Simulation summary

Q: What does r²SCAN give for MgZn4Sn (F-43m)?
A: The Fermi-level density of states is 0.32 per eV per atom.